Task: estimate the PBE result for an ultrathin sheet of GeSSe (lattice fixed to that of SnSSe) (remark: doubtful).
Answer: ionisation energy 6.67 eV

Task: estimate the vdW-DF result for the lithium vanadium niobium oxide Li2VNbO6 (space group Fm-3m, #225) (remark: doubtful).
Answer: electron band mass 0.40 mₑ

Task: estimate the PBE+U result for the cesium manganese zinc fluoride Cs3MnZn2F9 (space group P63/mmc, #194).
Answer: magnetic moment per atom 0.33 μ_B/atom

Task: estimate the PBEsol result for Mn5FeSn2 (space group Amm2) (at 10 GPa).
Answer: longest Sn bond length in the first coordination shell 2.664 Å and relative volume change -4.886 %

Q: What does CHGNet 0.3.0 (machine-learned potential) give for the vanadium tantalum oxide VTaO4 (space group P-4m2, #115)?
A: The mean atomic volume is 10.5 Å³/atom.

Task: estimate the LDA result for SnGe4SiN8 (space group R3m).
Answer: calculated band gap 1.97 eV

Task: estimate the LDA result for ZrNb2CN2 (space group Immm).
Answer: ΔEf -1.54 eV per atom

Task: estimate the PBEsol result for Si3Ge5 (space group Pm).
Answer: ΔEf 0.02 eV per atom

Q: What does r2SCAN give for the lead strontium tin oxide PbSrSn2O6 (space group P4/mmm, #123)?
A: The mean atomic volume is 13.5 Å³/atom.

Task: estimate the HSE06+D3(BJ)-ATM result for MgP2TiTe6 (space group C2, #5) (remark: not the ground state).
Answer: magnetic moment per atom 0.20 μ_B/atom

Q: What does r2SCAN give for PtAgCuAl intermetallic (space group Pmmm, #47) (+1.6% axial strain in the [010] direction)?
A: The lattice parameter a is 3.502 Å, the b-axis length is 3.961 Å, the c lattice constant is 4.161 Å, the mass density is 11.32 g cm⁻³, the ⟨dNN⟩ is 2.643 Å and the shortest Pt nearest-neighbour distance is 2.643 Å.

Task: estimate the LDA result for the magnesium zinc oxide Mg2ZnO3 (space group P3m1, #156) (biaxially strained by +0.8% in the (0001) plane).
Answer: harmonic mean of the directional hole effective masses 1.043 mₑ, strain energy 0.771 meV/atom and mean biaxial stress (tension positive) 1.406 GPa